When epsilon-Au$_{3}$In is calculated with PBE+SOC, the density of states within about 0.4 eV of the Fermi level is 0.315 states/eV per atom.
When N at the C position (next to 2 Mo and 4 Ti) in tetragonal TiMoC [I$\bar{4}$m2] (25% N-doped) is calculated with r²SCAN, the density of states within about 0.4 eV of the Fermi level is 0.632 states/eV per atom.
When cubic Laves phase EuPd$_{2}$ is calculated with r²SCAN (remark: doubtful), the density of states within about 0.4 eV of the Fermi level is 1.158 states/eV per atom and the spin polarisation near the Fermi level is 69.14 %.
We ran GGA-PBE on B substituting for Si (site 1 of 3) in CSi5 [C2/m] (10% B) and found that its density of states within about 0.4 eV of the Fermi level is 0.142 states/eV per atom.
We ran DFT-LDA on a neutral native Ge interstitial in trigonal Ge$_{7}$C [P$\bar{3}$m1] (calculated in a cell of 48 atoms) and found that its density of states within about 0.4 eV of the Fermi level is 0.140 states/eV per atom.
When Fe at the Al position (site 4 of 4) in rhombohedral ordered AlP$_{0.75}$Sb$_{0.25}$ [R3m] (site fraction 1/16) is calculated with GGA-PBEsol, the density of states within about 0.4 eV of the Fermi level is 0.165 states/eV per atom, the spin polarisation near the Fermi level is -37.72 %, the net spin moment of the cell is 4.1 μB and the largest spin moment on one atom is 2.902 μB.
When a neutral S-site vacancy (site 1 of 8) in triclinic NbWMo$_{2}$S$_{8}$ [P1] (calculated in a cell of 24 atoms) is calculated with r²SCAN+rVV10, the density of states within about 0.4 eV of the Fermi level is 0.270 states/eV per atom.
We ran GGA-PBE on a sheet of MoTe2 and found that its density of states within about 0.4 eV of the Fermi level is 0.302 states/eV per atom.
We ran GGA-PBEsol on Zr substituting for Sr in CaCu5-type SrCu5 [P6/mmm] (16.7% Zr) and found that its density of states within about 0.4 eV of the Fermi level is 0.467 states/eV per atom.
When trigonal NbMoSSe$_{3}$ [P3m1] is calculated with PBE+D3(BJ) (remark: doubtful), the density of states within about 0.4 eV of the Fermi level is 0.411 states/eV per atom.
When rhombohedral Ba$_{2}$SrPt$_{3}$Sb$_{3}$ [R32] is calculated with GGA-PBEsol, the density of states within about 0.4 eV of the Fermi level is 0.550 states/eV per atom.
When trigonal Hf$_{3}$Zr$_{3}$C$_{4}$N$_{2}$ [P321] is calculated with optB88-vdW, the density of states within about 0.4 eV of the Fermi level is 0.291 states/eV per atom.